{"formula": "hexagonal BaSn5", "sg": "P6/mmm, No. 191", "case": "(11-20) slab, 5.3-Å-thick slab", "xc": "r²SCAN", "remark": "doubtful", "density of states within about 0.2 eV of the Fermi level [states/eV per atom]": 0.291}
{"formula": "orthorhombic iron tetraboride", "sg": "Pnnm, No. 58", "case": "(010) slab, 5.3-Å-thick slab", "xc": "DFT-LDA", "remark": "doubtful", "density of states within about 0.2 eV of the Fermi level [states/eV per atom]": 0.489}